First-principles data

Task: estimate the PBE+D3(BJ) result for the (11-20) surface of wurtzite GaP (space group P63mc) (5.7 Å film).
Answer: ionization potential 5.65 eV
In experiments on GaP (F-43m), the ionisation energy is 5.83 eV (photothreshold).

Task: estimate the PBE result for a (110) slab of orthorhombic tridymite (SiO₂) (space group C222₁) (4.4 Å thin film).
Answer: ionization potential 8.09 eV
In experiments on SiO2 (amorphous), the ionisation energy is 9.4 eV.

Task: estimate the r²SCAN result for a neutral vacant zirconium site (next to 2 S and 4 Se) in a sheet of ZrSSe (36 atoms per supercell).
Answer: ionization potential 6.34 eV

Q: What does PBE give for a (11-20) slab of Ga₂BAs₃ (space group P3m1) (7.7 Å thin film)?
A: The ionization potential is 4.98 eV.